Computed values

crystal & symmetry & method & remark & highest phonon wavenumber at q = 0 (without LO–TO splitting) [cm⁻¹] \\
\hline
Co5 Cr1 & Cmmm & PET-OMat-S (machine-learned potential) & without LO-TO splitting & 239 \\
Ga1 In2 Zr1 & I4/mmm & HSE06 & without LO-TO splitting & 194 \\